When the reaction OH* + Si(OH)(OtBu)3 → C12H27O4Si* + H2O (Si(OH)(OtBu)3 = tris(tert-butoxy)(hydroxy)silane) on amorphous SiO2 surface with an OH density of 4.1 nm⁻² (1.45 nm² cell, gas at 10 Pa) is calculated with transition-state theory on r²SCAN+rVV10 (remark: this method missed its lab check on sticking probabilities; one patch of a glass that a learned potential made; the slab has a lower form; with estimated vibrations), the Arrhenius activation energy for reaction from the adsorbed state (250 °C) is 1.43 eV, the log10 of the frequency factor for reaction of the adsorbed molecule in s⁻¹ at 250 °C is 12.7, the log10 of the rate constant from the adsorbed state in s⁻¹ at 250 °C is -1.1, the decadic logarithm of the reverse reaction rate constant, k in s⁻¹, at 250 °C is -1.4 and the decadic logarithm of the reaction probability per incident molecule at 250 °C is -6.9. When the reaction NH2* + nPrCOOH → C4H7O2* + NH3 (nPrCOOH = butanoic acid) on non-crystalline Si3N4 with 4.3 surface NH2 and 4.3 surface NH per square nanometer (1.16 nm² cell, gas at 10 Pa) is calculated with transition-state theory on r²SCAN+rVV10 (remark: this method missed its lab check on sticking probabilities; its edge-sharing tetrahedra may be unusually reactive; one patch of a glass that a learned potential made; the slab has a lower form), the Arrhenius activation energy for reaction from the adsorbed state (250 °C) is 0.94 eV, the log10 of the frequency factor for reaction of the adsorbed molecule in s⁻¹ at 250 °C is 13.1, the log10 of the rate constant from the adsorbed state in s⁻¹ at 250 °C is 4.0, the decadic logarithm of the reverse reaction rate constant, k in s⁻¹, at 250 °C is 5.7 and the decadic logarithm of the reaction probability per incident molecule at 250 °C is -4.0.